Simulation summary

[TASK] a Ga vacancy with added 2 H near the interface of amorphous SiO2 on amorphous InGaZnO4 (model 2), 2.4 Å into the amorphous InGaZnO4 from interface 1 (remark: one site in one model; one charge is only metastable; includes a wider rearrangement of the stack; the same calculation in HSE06 missed its lab check): transition level above valence band of amorphous InGaZnO4 (0/-1) = -0.17 eV
[r²SCAN] oxygen vacancy with incorporated nitrogen near the interface between amorphous Al2O3 and the amorphous InGaZnO4 beneath it, z = 5.1 Å into amorphous Al2O3, with z = 0 at interface 2 (remark: one site in one model; a metastable level in HSE06; includes a wider rearrangement of the stack; the same calculation in HSE06 missed its lab check): transition level above valence band of amorphous InGaZnO4 (+3/+2) = 0.80 eV